Simulation summary

DFT-HSE06 run on Ti2MoGe6 (C222), Nb substituting for Ti, 1 in 8 (remark: doubtful: it includes the strain energy of another functional's geometry) finished: energy of substitution = 0.1 eV